1. additional iron atom in the amorphous HfO2 matrix, q = 0, average of the lowest-energy sites of the cells: DFT (r2SCAN) (remark: this method missed its lab check; a learned potential made the glass; charge or spin leaves the guest in some cells) distance from Fe to its nearest atom 1.95 Å
2. additional iron atom in the amorphous Si3N4 matrix, q = +3, average of the lowest-energy sites of the cells: DFT (r2SCAN) (remark: this method missed its lab check; a learned potential made the glass; charge or spin leaves the guest in some cells; the guest binds to a flaw of the glass in some cells) distance from Fe to its nearest atom 1.93 Å